Computed values

Q: What does PBEsol+DMFT give for orthorhombic PdPb (space group Cmcm)?
A: The maximum long-time d-shell magnetic moment in the paramagnetic phase is 0.029 μ_B, the maximum instantaneous local moment of a d shell is 0.696 μ_B and the ratio of the quasiparticle effective mass to the band mass is 1.016.

Q: What does PBEsol+DMFT give for trigonal HfMo<sub>2</sub>Si<sub>2</sub>C<sub>5</sub> (space group P3m1)?
A: The maximum long-time d-shell magnetic moment in the paramagnetic phase is 0.062 μ_B, the maximum instantaneous local moment of a d shell is 1.720 μ_B and the ratio of the quasiparticle effective mass to the band mass is 1.058.

Q: What does PBEsol+DMFT give for tetragonal V<sub>5</sub>Se<sub>2</sub> (space group I4/mmm)?
A: The maximum long-time d-shell magnetic moment in the paramagnetic phase is 0.283 μ_B, the maximum instantaneous local moment of a d shell is 1.905 μ_B and the ratio of the quasiparticle effective mass to the band mass is 1.310.

Task: estimate the PBEsol+DMFT result for trigonal RbMnVF<sub>6</sub> (space group P312).
Answer: maximum long-time d-shell magnetic moment in the paramagnetic phase 4.914 μ_B and maximum instantaneous local moment of a d shell 4.922 μ_B

Q: What does PBEsol+DMFT give for tetragonal CrGa<sub>3</sub> (space group I4/mmm) (remark: not the ground state)?
A: The maximum long-time d-shell magnetic moment in the paramagnetic phase is 2.583 μ_B and the maximum instantaneous local moment of a d shell is 3.082 μ_B.

Task: estimate the PBEsol+DMFT result for orthorhombic Mn<sub>2</sub>CoSi<sub>3</sub> (space group Cmmm) (uniaxial strain ε = +3% along [100]).
Answer: maximum long-time d-shell magnetic moment in the paramagnetic phase 1.495 μ_B and maximum instantaneous local moment of a d shell 2.314 μ_B

Task: estimate the PBEsol+DMFT result for tetragonal Hf<sub>3</sub>V<sub>2</sub>C<sub>3</sub>N<sub>2</sub> (space group I4/mmm).
Answer: maximum long-time d-shell magnetic moment in the paramagnetic phase 0.282 μ_B, maximum instantaneous local moment of a d shell 1.789 μ_B and ratio of the quasiparticle effective mass to the band mass 1.249

Q: What does PBEsol+DMFT give for trigonal CoSb<sub>2</sub>O<sub>6</sub> (cobalt antimonate) (space group P-31m)?
A: The maximum long-time d-shell magnetic moment in the paramagnetic phase is 2.879 μ_B and the maximum instantaneous local moment of a d shell is 2.904 μ_B.

Q: What does PBEsol+DMFT give for orthorhombic Cr<sub>5</sub>Ni (space group Cmmm)?
A: The maximum long-time d-shell magnetic moment in the paramagnetic phase is 0.571 μ_B, the maximum instantaneous local moment of a d shell is 2.084 μ_B and the ratio of the quasiparticle effective mass to the band mass is 1.419.

Q: What does PBEsol+DMFT give for orthorhombic MnAu<sub>5</sub> (space group Pmmn) (under biaxial strain of +1.2% in the (100) plane)?
A: The maximum long-time d-shell magnetic moment in the paramagnetic phase is 3.910 μ_B and the maximum instantaneous local moment of a d shell is 3.990 μ_B.

Q: What does PBEsol+DMFT give for tetragonal Re<sub>2</sub>IrNi<sub>3</sub>Ga<sub>2</sub> (space group P-4m2) (same cell size and shape as Mn<sub>2</sub>IrNi<sub>3</sub>Ga<sub>2</sub>)?
A: The maximum long-time d-shell magnetic moment in the paramagnetic phase is 0.097 μ_B, the maximum instantaneous local moment of a d shell is 1.024 μ_B and the ratio of the quasiparticle effective mass to the band mass is 1.111.

Task: estimate the PBEsol+DMFT result for TaMo3Se6Te2 (space group Cm).
Answer: maximum long-time d-shell magnetic moment in the paramagnetic phase 0.248 μ_B, maximum instantaneous local moment of a d shell 1.781 μ_B and ratio of the quasiparticle effective mass to the band mass 1.074

Q: What does PBEsol+DMFT give for monoclinic Ca<sub>2</sub>RhZnO<sub>6</sub> (space group C2/m) (2.5 GPa)?
A: The maximum long-time d-shell magnetic moment in the paramagnetic phase is 1.661 μ_B and the maximum instantaneous local moment of a d shell is 2.150 μ_B.

Task: estimate the PBEsol+DMFT result for rhombohedral Li<sub>3</sub>CrO<sub>3</sub>H<sub>3</sub> (space group R3) (same cell size and shape as Li<sub>3</sub>MoO<sub>3</sub>H<sub>3</sub>).
Answer: maximum long-time d-shell magnetic moment in the paramagnetic phase 0.000 μ_B and maximum instantaneous local moment of a d shell 1.680 μ_B

Task: estimate the PBEsol+DMFT result for orthorhombic MnFe<sub>2</sub>Si<sub>3</sub> (space group Cmmm) (same cell size and shape as MnFe<sub>2</sub>Ge<sub>3</sub>).
Answer: maximum long-time d-shell magnetic moment in the paramagnetic phase 2.259 μ_B and maximum instantaneous local moment of a d shell 2.755 μ_B

Task: estimate the PBEsol+DMFT result for Mn3Pb (space group P4mm).
Answer: maximum long-time d-shell magnetic moment in the paramagnetic phase 3.677 μ_B and maximum instantaneous local moment of a d shell 3.792 μ_B